First-principles data

According to GGA-PBEsol, a (001)-oriented B33 NiZr surface in Cmcm (film thickness 4.0 Å) has a specific surface energy of 2.03 J/m2. At the GGA-PBE level, a (101)-oriented body-centered tetragonal indium surface (film thickness 13.5 Å) shows a specific surface energy of 0.34 J/m2. Experimentally, In (I4/mmm) has a mean surface energy of 0.63 J/m² (generally measured just below the melting point).